Calculated properties

| Compound | System | Method | Remark | gas-phase electronic contribution to the activation free energy at 25 °C [kJ/mol] | Implicit solvation contribution to the free energy barrier at 25 °C [kJ/mol] | ΔZPE term of the free-energy barrier ΔG‡ at 25 °C [kJ/mol] | Thermal enthalpy term ΔH‡_therm of the Gibbs energy of activation at 25 °C [kJ/mol] | Entropic component of the activation free energy (−TΔS, 25 °C) [kJ/mol] |
|---|---|---|---|---|---|---|---|---|
| the aqueous cleavage of the Si-C bond of Si(OH)F2-CH2SiH3 (a cluster model of SiC or SiCO) by water (helped by ethylenediamine) | 3 further explicit waters, etchant at 1 mol/L, associative path | ωB97M-V/SMD//B3LYP-D4 | this method missed its lab check | 175.5 | -38.4 | -6.0 | -0.6 | 0.8 |